Computed values

the gas-phase dissociative ionization e⁻ + LaH(iPr)2 → LaH(iPr)⁺ + iPr + 2 e⁻ was studied in r2SCAN-D4//ωB97X-D3(BJ) (remark: not checked against measurements), where its thermochemical threshold energy at 0 K equals 7.26 eV.

Within r2SCAN-D4//ωB97X-D3(BJ), the gas-phase dissociative electron attachment e⁻ + SbCl2(NiPr2) → SbCl2 + NiPr2⁻ (remark: not checked against measurements) is found to have a thermochemical threshold energy at 0 K of 1.51 eV.

Within r2SCAN-D4//ωB97X-D3(BJ), the gas-phase dissociative electron attachment e⁻ + BMe2(SiMe3) → BMe(SiMe3)⁻ + CH3 (remark: not checked against measurements) is found to have a thermochemical threshold energy at 0 K of 3.37 eV.

the gas-phase dissociative electron attachment e⁻ + LaCl2(OEt) → LaCl(OEt)⁻ + Cl was studied in ωB97M-V//ωB97X-D3(BJ) (remark: not checked against measurements), where its thermochemical threshold energy at 0 K equals 4.48 eV.

Within ωB97M-V//ωB97X-D3(BJ), the gas-phase dissociative ionization e⁻ + Cr(CO)4(PF3) → Cr(CO)4 + PF3⁺ + 2 e⁻ (remark: not checked against measurements) is found to have a thermochemical threshold energy at 0 K of 12.89 eV.

the gas-phase dissociative ionization e⁻ + AsMe2(NHtBu) → AsMe2⁺ + NHtBu + 2 e⁻ was studied in B2GP-PLYP-D3(BJ)//ωB97X-D3(BJ) (remark: not checked against measurements), where its thermochemical threshold energy at 0 K equals 10.55 eV.

the gas-phase dissociative electron attachment e⁻ + NbCl4(NEtMe) → NbCl3(NEtMe)⁻ + Cl was studied in r2SCAN-D4//ωB97X-D3(BJ) (remark: not checked against measurements), where its thermochemical threshold energy at 0 K equals 1.75 eV.

Within ωB97M-V//ωB97X-D3(BJ), the gas-phase dissociative ionization e⁻ + NbCl5(NMe3) → NbCl4(NMe3)⁺ + Cl + 2 e⁻ (remark: not checked against measurements) is found to have a thermochemical threshold energy at 0 K of 9.91 eV.

Within ωB97M-V//ωB97X-D3(BJ), the gas-phase dissociative electron attachment e⁻ + LaCl3(PMe3) → LaCl2(PMe3)⁻ + Cl (remark: not checked against measurements; a ground state's spin is unsure) is found to have a thermochemical threshold energy at 0 K of 5.08 eV.

the gas-phase dissociative electron attachment e⁻ + Ta(OEt)2 → Ta(OEt)⁻ + OEt was studied in CCSD(T)//ωB97X-D3(BJ) (remark: not checked against measurements; a ground state's spin is unsure; a structure keeps a stray imaginary mode), where its thermochemical threshold energy at 0 K equals 5.14 eV.

the gas-phase dissociative ionization e⁻ + SbH2(NMe2) → SbH2 + NMe2⁺ (rearranged) + 2 e⁻ was studied in B2GP-PLYP-D3(BJ)//ωB97X-D3(BJ) (remark: not checked against measurements), where its thermochemical threshold energy at 0 K equals 7.79 eV.

the gas-phase dissociative electron attachment e⁻ + SeH(NHtBu) → SeH⁻ + NHtBu was studied in B2GP-PLYP-D3(BJ)//ωB97X-D3(BJ) (remark: not checked against measurements), where its thermochemical threshold energy at 0 K equals 0.15 eV.

the gas-phase ion-pair formation e⁻ + AsMe2(NEt2) → AsMe(NEt2)⁺ + CH3⁻ + e⁻ was studied in PBE0-D3(BJ)//ωB97X-D3(BJ) (remark: not checked against measurements), where its thermochemical threshold energy at 0 K equals 8.80 eV.

the gas-phase dissociative ionization e⁻ + ZrPh(OMe)3 → ZrPh(OMe)2⁺ (rearranged) + OCH3 + 2 e⁻ was studied in B2GP-PLYP-D3(BJ)//ωB97X-D3(BJ) (remark: not checked against measurements), where its thermochemical threshold energy at 0 K equals 10.69 eV.

Within r2SCAN-D4//ωB97X-D3(BJ), the gas-phase ion-pair formation e⁻ + SiH(NMe2)2 → SiH(NMe2)⁻ + NMe2⁺ (rearranged) + e⁻ (remark: not checked against measurements) is found to have a thermochemical threshold energy at 0 K of 7.95 eV.

Within CCSD(T)//ωB97X-D3(BJ), dissociative electron ionisation of isolated Mo(CO)3(PH3) (products: Mo(CO)2(PH3), CO⁺, 2 e⁻) (remark: not checked against measurements) is found to have a thermochemical threshold energy at 0 K of 15.86 eV.